DFT results

Hg2AuGaTe4 [I-42m] | r2SCAN+rVV10 | magnetization M: 0.00 μ_B/atom
Ba3Mo2As4 [Cmcm] | DFT-r2SCAN | magnetization M: 0.00 μ_B/atom
Hf3S5 [C2/c] | r2SCAN+rVV10 | magnetization M: 0.00 μ_B/atom
Mo4RhB4 [Pmmm] | DFT-r2SCAN | magnetization M: 0.00 μ_B/atom
Ti15CrC16 [Im-3m] | DFT-r2SCAN | magnetization M: 0.00 μ_B/atom
ZnSc2S4 thiospinel | r2SCAN+rVV10 | magnetization M: 0.00 μ_B/atom
CuTaF8 [P-1] | r2SCAN+rVV10 | magnetization M: 0.00 μ_B/atom
LaAg3Sb2 [P2/c] | r2SCAN+rVV10 | magnetization M: 0.00 μ_B/atom
Zr3CO4 [P21/m] | r2SCAN+rVV10 | magnetization M: 0.00 μ_B/atom
TeSeO [P1] | r2SCAN+rVV10 | magnetization M: 0.00 μ_B/atom
CaNb6Ga [Cmcm] | DFT-r2SCAN | magnetization M: 0.00 μ_B/atom
Ca2Cu5Co4AuGe4O24 [P222] | DFT-r2SCAN | magnetization M: 0.05 μ_B/atom